crystal  space group  system  functional  avg. distance from Ca to its 2 NNs [Å]
SnCaSrBaO  #47  3 + 3 superlattice  r²SCAN  2.486